First-principles data

We ran DFT (r2SCAN) on GaO [Immm] and found that its vibrational free energy F_vib at T = 50 K is 60 meV atom⁻¹, its vibrational free energy F_vib at T = 100 K is 59 meV atom⁻¹, its vibrational free energy F_vib at T = 200 K is 49 meV atom⁻¹, its vibrational free energy F_vib at T = 298 K is 31 meV atom⁻¹, its vibrational free energy F_vib at T = 600 K is -60 meV atom⁻¹ and its vibrational free energy F_vib at T = 1000 K is -237 meV atom⁻¹.